DFT results

At the PBEsol level, a (100)-oriented W5Mo2 surface (Fmmm) (thickness t = 7.9 Å) shows a WF of 4.32 eV. According to PBE, a (001)-oriented TaW2Si6 surface (Fmmm) (thickness t = 13.8 Å) has a WF of 4.38 eV.